Computed values

[MACE-MPA-0 (machine-learned potential)] AlMg3O6Sc (R3m): K_0 = 145 GPa
[HSE06] PbSSeSn (R3m): theoretical minimum direct band gap = 0.267 eV